First-principles data

- uncovered (110) face of tungsten, Zn atom (bonded to 4 W of the surface) of the adsorbed product of the step ZnEt* → Zn* + Et* (earlier: ZnEt2 dissociates at its bond to Et), coverage 0.88 per nm²: RPBE ΔSCF on r2SCAN+rVV10 geometries (remark: not checked against measurements; the product may have lower forms) work-function-corrected Zn 2p3/2 core-level shift relative to Zn bonded to 2 C in gaseous ZnEt2 (adsorbate-free surface Φ added) -2.49 eV
- Ru [P63/mmc], Ti-S pair (Ti on Ru's site and S on Ru's site), 96-site supercell, 2.62 Å apart, on lattice sites 2.65 Å apart, sharing 1 host neighbour: RPBE on rescaled r2SCAN geometries (remark: the same calculation in r2SCAN missed its lab check on indium's pairs in Cu and Ag) binding energy of the complex (positive if association is favoured) 0.270 eV
- amorphous ternary oxide containing indium and zinc in a mole ratio of 2 to 1, In atom (bonded to 6 O at 2.04 to 2.37 Å), defect-free, quenched sample 8: r2SCAN with semicore states (remark: such values missed their lab check, which had only other elements; a learned potential made the glass) nuclear quadrupole interaction constant C_Q(¹¹⁵In) -305 MHz
- a-MgSiO3, one H2O molecule: transition-state theory on r2SCAN+rVV10 (remark: not checked against measurements; a learned potential made the glass; may hold only below about 10^-10 Pa; for the intact gas, which may also react with the glass; uncertain by an order of magnitude or more; a real film may be far more permeable; in some cells a lower path may be missing, or one of the path's saddles is unconfirmed, so the barrier may be too low, or the gas reacts beyond the saddle, or the top is approximate, as no saddle converged) log10 of the permeability coefficient in mol/(m·s·Pa) at infinite dilution and 25 °C, median over 5 simulation cells -37.7
- ordered ZnSe0.25S0.75 [No. 215], nickel dopant on a zinc site, an ordered alloy, in the growth that favours it most, with chemical potentials relative to the elements of -0.14 eV for Ni and -1.1 eV for Zn: r2SCAN with HSE06 band edges (remark: not checked against measurements) E_f(q = +2, E_F = E_VBM) 0.96 eV, E_f(q = +1, E_F = E_VBM) 0.03 eV, E_f(q = 0, E_F = E_VBM) 0.46 eV, E_f(q = -1, E_F = E_VBM) 2.56 eV, E_f(q = -2, E_F = E_VBM) 6.09 eV, defect formation enthalpy with the Fermi energy at midgap 0.46 eV
- 3C-gallium phosphide, vacant phosphorus site, net spin 1 μB at charge -2 and 0 μB at charge -3: DD-r2SCAN (remark: one charge is never the lowest (negative U); the same atoms are lower as another defect; the carrier changes its orbital on the way; such barriers missed their lab check, and real ones can be far lower) E_b,n (classical, CC diagram, q = -2 before capture) 0.02 eV, Marcus electron-capture barrier, q = -2 0.02 eV
- HfO2 (polar orthorhombic Pca2₁) doped with Y on 12.5% of the cation sublattice and charge-balanced by vacancies on 3.12% of O sites, (001) film at -2% biaxial strain, one quasi-random Hf28Y4O62 cell, uniform polarization reversal with oxygen crossing the cation planes, through Pbcm: r2SCAN+rVV10 average relative displacement of anions and cations on polarization reversal 0.767 angstrom, path-averaged Z* per anion -1.97 e
- reaction TiCpCl3(g) + 1/2 Si2Cl6(g) + 7/2 H2(g) → TiSi(s) + CpH(g) + 6 HCl(g): rev-vdW-DF2 (remark: this method missed its lab check, putting depositions too far uphill) E_elec(products) − E_elec(reactants) 5.47 eV, thermodynamic driving force as ΔG of reaction at 200 °C, each gas at 1 bar 4.02 eV, thermodynamic driving force as ΔG of reaction at 300 °C, each gas at 1 bar 3.72 eV, thermodynamic driving force as ΔG of reaction at 400 °C, each gas at 1 bar 3.42 eV
- beta-silicon nitride, rhenium dopant on a silicon site, charge +1, spin 1, about Cs symmetry, nucleus: N with 2 Si at 1.73 to 1.74 Å and 1 Re at 1.90 Å, 1.9 Å from the atom with the most spin, mean of 2 alike: HSE06 atomic p spin population ρ_p (PAW sphere) 0.069 electrons
- amorphous In-Ga-Zn oxide (In:Ga:Zn = 3:2:1), O atom (of those within 4 Å) whose 1s level changes most at an O vacancy (charge +2): r2SCAN with half a core hole (remark: such values missed their lab check; a learned potential made the glass; some sites aren't minima in HSE06; some sites include a lasting rearrangement of the glass) site-averaged O K-edge XANES onset energy (36 sites, 0.25 Mb cross-section criterion, 1 eV broadening, energy scale aligned with the measured ZnO peak) 531.72 eV, O K-edge onset (σ = 0.25 Mb, 1 eV broadening, calibrated to expt. ZnO peak, min. of 36 sites) 530.40 eV, max E_onset of the O K edge (36 sites, σ_abs = 0.25 Mb, broadening 1 eV, aligned to exp. ZnO peak) 532.88 eV, 1σ(E_onset) for O K-edge absorption over 36 sites 0.62 eV, ⟨E_onset⟩ of O K-edge XAS over the 4 sites bound to 2 In and 1 Ga (σ = 0.25 Mb, 1 eV smearing, energy scale set by the measured ZnO peak) 531.53 eV, O K-edge XAS onset energy averaged over the 5 sites coordinated by 2 In, 1 Ga and 1 Zn (at a cross section of 0.25 Mb, broadened by 1 eV, aligned to the experimental ZnO peak) 532.02 eV
- (Y, Mo) co-doped anatase TiO2 (2 Y_Ti + 1 Mo_Ti in 16 f.u.), lowest arrangement found, stress-free, space group P1, the ideal anatase cell's axes a ≤ b: LDA (remark: not checked against measurements; the cell is polar, so this may be a frozen ferroelectric's response; includes local shifts around the defects) ionic contribution to the polarization based on formal charges 6.2 μC/cm²
- periclase (magnesium oxide), tin dopant on a magnesium site, charge +1, spin 1/2, about Oh symmetry, nucleus: Sn with 6 O at 2.18 Å, part of the defect and with the most spin: r2SCAN on HSE06 geometries (remark: this charge is never the stable one; the isotropic part lacks core polarization) ¹¹⁹Sn isotropic hyperfine parameter -26083 MHz, anisotropic part (A∥ − a)/2 of the ¹¹⁹Sn hyperfine interaction 0.00 MHz
- Al(N(CH3)2)3* → Al(N(CH3)2)2* + N(CH3)2* step on Al3Sc(111) with mixed Al/Sc termination and a preadsorbed I layer of 5.4 atoms nm⁻², 2.03 nm² cell: rev-vdW-DF2 (remark: this method missed its lab check on clean surfaces' barriers; any barrier to entering the layer is left out) transition-state energy relative to the gas-phase reactant 0.20 eV
- bare wurtzite ZnO(10-10), ordered monolayer of the phosphonic acid C6H6F9O3P (R-PO(OH)2 → RPO3H* + H*, R = 1H,1H,2H,2H-perfluorohexyl, H* on a surface anion), 2.39 molecules per nm², 2 per cell: rev-vdW-DF2 (remark: this kind of calculation missed its lab check) SAM thickness (uncoated surface's top atom to molecules' top atom, H atoms excluded) 7.9 angstrom
- O interstitial at SiO2/polar Al0.25Ga0.75N interfaces, 0.4 Å into the amorphous SiO2 from interface 2, the N face, (000-1), of Al0.25Ga0.75N against SiO2, bonded to 1 N + 1 Si at charge +1, bonded to 1 Al + 1 Ga + 1 Si at charge -2, Fermi level at the VBM of Al0.25Ga0.75N, against O2 molecules: r²SCAN (remark: one site in one model; includes a wider rearrangement of the stack; not checked against measurements) defect formation energy in charge state +1 -0.52 eV
- α-cristobalite SiO2(101) with 4.9 single silanols per nm², band of the bend of OH bonded to Hf and Si (the higher in wavenumber of 2 such; one mode per cell) at the reacting site before the step Hf-O-H* + SiMe3(NMe2) → Hf-O-SiMe3* + HNMe2 (earlier: HfCl4 binds at O-H and loses Cl as HCl, then H2O replaces the grafted group's Cl with OH, releasing HCl (three times)), 1.6 nm² cell: PBEsol (remark: not checked against measurements) per-cell infrared absorption intensity for light polarized normal to the surface 31 km/mol
- ZnSe (zinc selenide) [No. 216], Zn-site In in the core of the 30° Zn-core Shockley partial, Burgers vector 1/6⟨112⟩, line along ⟨110⟩, glide plane (111), core structure: glide set, unreconstructed, one defect per 16.0 Å of line: r²SCAN (remark: this method missed its lab check in Si; includes the potential of a charged line, which depends on the cell) binding energy to the dislocation in charge state +1 (positive = attractive) -0.26 eV
- 4H-silicon carbide, complex of a boron dopant on a carbon site and a chlorine dopant on a carbon site, 4H polytype, charge +1, spin 1/2, on the hexagonal site of C and the quasi-cubic site of C, about Cs symmetry, nucleus: B with 4 Si at 1.85 to 1.94 Å, part of the defect, 5.39 Å from the atom with the most spin: HSE06 (remark: in a test radical the isotropic part was over 25% off the all-electron value) smallest-magnitude ¹¹B A-tensor principal component -0.14 MHz, intermediate-magnitude principal value of the ¹¹B hyperfine tensor -0.16 MHz, largest-magnitude principal value of A(¹¹B) 0.26 MHz, core spin-polarisation contribution to the ¹¹B Fermi contact term -0.07 MHz
- OH-terminated anatase TiO2(001) (4.7 terminal OH nm⁻²), C atom (in C3H8O2Ti; bonded to H, O and 2 C) of the adsorbed product of the step (O)2Ti(OiPr)2* + H2O → (O)2Ti(OH)(OiPr)* + iPrOH (earlier: Ti(OiPr)4 binds at O-H and loses OiPr as iPrOH, then the grafted group loses OiPr as iPrOH to another O-H), coverage 0.78 per nm²: PBEsol ΔSCF on r2SCAN+rVV10 geometries (remark: its lab check passed, but had no case like this; the real surface's full reconstruction is left out; the product may have lower forms) binding energy E_b of the carbon 1s level with respect to the vacuum level of the surface without adsorbates (calibrated to one measured line) 291.61 eV
- alpha-gallium nitride, complex of an indium dopant on a gallium site and a silicon dopant on a gallium site, charge +1, C1 symmetry, local vibrational mode: the 3rd highest of 7, mainly a stretch of N-Si: PBEsol at r2SCAN's lattice (remark: may lie within the host's longitudinal optical band) harmonic vibrational frequency 753 1/cm
- Pb substituting for Al at the Σ9 (221)[1-10] symmetric tilt grain boundary in fcc Al, one Pb atom per 0.48 nm² of boundary, pulled along its normal at 0 K with the lateral lattice held, 80-site bicrystal 5.6 Å across at its narrowest with boundaries 14 Å apart: PBEsol (remark: not checked against measurements; the boundary with Pb gave way in part first, so it may depend much on the loading steps; the clean boundary gave way in part first, so it may depend much on the loading steps; too small to tell from the scatter between runs) relative change in theoretical tensile strength from the clean GB -3.7 %
- amorphous In-Ga-Zn oxide (In:Ga:Zn = 1:3:6), Ga atom (bonded to 4 O; 3.13 Å from the defect) at interstitial H (charge +1; as a hydroxyl; nearest metals Zn at 2.5 Å, Zn at 2.5 Å, Zn at 2.6 Å, Ga at 3.1 Å and In at 3.6 Å): r²SCAN (remark: such values missed their lab check; a learned potential made the glass; includes a lasting rearrangement of the glass) ⁷¹Ga C_Q 21.1 MHz, quadrupolar asymmetry 0.41
- cleavage of the TaF5–H2O bond in gas-phase TaF5(OH2): CCSD(T)//ωB97X-D3(BJ) (remark: not checked against measurements) energy required to break the bond at T = 0 K 0.91 eV
- ZrC (zirconium carbide) [No. 225], Ta impurity, rich limits set by the pure elements or spontaneous vacancies, ignoring other compounds: optB86b-vdW on r2SCAN geometries (remark: the same calculation in r2SCAN missed its lab check; this route is in doubt) activation energy for Zr-vacancy-mediated diffusion at equilibrium under Zr-rich conditions, referenced to the most stable site 12.95 eV, Q (V_Zr mechanism, equilibrium, C-rich, from the most stable site) 11.76 eV
- interstitial hydrogen in amorphous indium titanium oxide (In:Ti = 5:1), 155-atom sample no. 1: HSE06 (remark: a learned potential made the glass; the activation energy is too high, to judge by measurements on In-Ga-Zn oxides; the highest saddle's energy is only estimated) E_m (long-range, from the deepest site), q = +1 1.50 eV
- gas-phase conversion of Hf(CH3O)2Cl2 to Hf(CH3O)3Cl via protonolysis by CH3OH with release of HCl: ωB97X-D3(BJ) length of the reacting Hf–Cl bond in the first reactant 2.36 angstrom, Mayer bond order of the reacting Hf-Cl bond in the first reactant 1.03, Hirshfeld partial charge on the Hf atom of the first reactant 0.77 e, length of the hydrogen–oxygen bond that reacts in the second reactant 0.96 angstrom, Mayer bond index for the H-O bond that reacts in the second reactant 0.98
- second intermediate (Int2) for HF2⁻ attack on Sn(OH)2F-OSn(OH)3 (a cluster representing SnO2) leading to Sn–O bond rupture in water, 3 further explicit waters, etchant at 1 mol/L, a path on which the metal first binds the new group; at this point: with the bond whole and a new group other than water on the metal: B3LYP-D4/C-PCM length of the Sn–O bond to the leaving group 2.129 angstrom
- fluorinated α-Al2O3(0001), with 15.3 F per nm², ligand transfer F* + SnCl4 → Cl* + SnFCl3, which hands Cl to a top Al atom (originally bonded to 3 O and 3 F), 1.37 nm² cell: r2SCAN+rVV10 (remark: this method missed its lab check on barriers; a lower path may exist; a surface atom is also pulled from its site; the product has a lower form) highest overall barrier between any state and a later state, with the desorption step counted 3.55 eV
- zinc and molybdenum co-doped zinc blende GaN, 37.5 at.% Zn and 12.5 at.% Mo on the cation sublattice, stress-free, one quasi-random Ga24Zn18Mo6N48 cell: r2SCAN+rVV10 average AIM (Bader) charge of Ga 1.65 e, average AIM (Bader) charge of Zn 1.11 e, average AIM (Bader) charge of Mo 2.21 e, average AIM (Bader) charge of N -1.52 e
- amorphous ternary oxide containing indium and gallium in a mole ratio of 1 to 5, O atom (neighbours Ga at 1.78 Å (which has 4 O), Ga at 1.79 Å (4 O); 3.26 Å from the defect) at an O vacancy (charge 0; the missing O was bonded to 1 In and 2 Ga; nearest metals Ga at 1.4 Å, In at 2.0 Å, Ga at 2.7 Å, Ga at 2.9 Å and Ga at 3.3 Å): r2SCAN with half a core hole (remark: such values missed their lab check; a learned potential made the glass) O K-edge absorption onset shift relative to the same atom without the defect -0.84 eV, defect-induced shift of the same atom's O K-edge absorption centroid -0.09 eV
- ZnTe [F-43m], Al on Zn's site next to interstitial H, charge 0, C3v symmetry, local vibrational mode: the 3rd highest of 3, 2-fold degenerate: RPBE at r2SCAN's lattice vibrational wavenumber in the harmonic approximation using a cell with 64 sites and a single k point 313 1/cm
- unpassivated Co(0001) surface, reaction SiH2Cl* → SiH2* + Cl* (further dissociation; following SiH2Cl2 → SiH2Cl* + Cl*; the grafted Si is bonded to three Co of the surface), 0.84 nm² cell: r2SCAN+rVV10 TS bond length of the Si–Cl bond that is cleaved 2.35 angstrom, lower bound on the size of the imaginary frequency along the reaction coordinate at the TS 84 1/cm